Computed values

Q: What does MEAM (force field) give for Co1 Fe2 Ni1 (space group P4/mmm, no. 123) (+1% equibiaxial strain in (001))?
A: The E(ε) − E(0) is 1.446 meV/atom and the mean in-plane stress σ∥ (positive = tensile) is 1.937 GPa.